AlB2-type MgB2 was studied in PBE, where its formation energy equals -0.13 eV per atom. In experiments on it, the formation enthalpy is -13.3 kcal/mol (298 K).